Computed values

- Cu2InBi3 (No. 38): r2SCAN meta-GGA crystallographic density Dx 9.811 g/cm³, mean NN distance 2.818 Å, unit-cell edge length a 3.317 Å, b-axis length 5.040 Å, c 17.59 Å, avg. 1NN shell distance (Cu site) 2.966 Å
- Ba3OS2 (No. 164), P3m1 order with 17% unlike pairs: r2SCAN meta-GGA average electron effective mass 0.46 m_e
- PbH3F2NOS (No. 2), at 0.5 GPa: r2SCAN+rVV10+SOC V/N 13.4 Å³/atom
- BaNpO3 (Pm-3m): SevenNet-l3i5 (machine-learned potential) V/N 17.4 Å³/atom
- HfWMn4 (No. 216): PET-OMAD-S (machine-learned potential) V/N 12.7 Å³/atom
- Pb3HgSe2Te2 (No. 38): mBJ median energy of optical transitions 2.847 eV
- Ti2Mn2Pd2AlGe (No. 115): r2SCAN meta-GGA (remark: without LO-TO splitting) top zone-centre optical mode 337 cm^-1
- Fe3RhNi8 (C2/m): MACE-MPA-0 (machine-learned potential) frequency of the lowest Γ-point optical mode (negative values denote imaginary frequencies) 115.4 cm^-1
- TiFeNiZn (No. 216): RPA@PBEsol (remark: doubtful: it includes the strain energy of another functional's geometry) heat of formation -0.25 eV per atom
- InAlO3 (No. 221): DFT-LDA theoretical band gap Eg 0.00 eV
- Pb2CdS2Se (No. 44), +1.5% shear strain between [001] and [100]: DFT (PBEsol) theoretical band gap Eg 0.30 eV
- Pb5S2SeTe2 (No. 107): MACE-MPA-0 (machine-learned potential) (remark: without LO-TO splitting) top zone-centre optical mode 238 cm^-1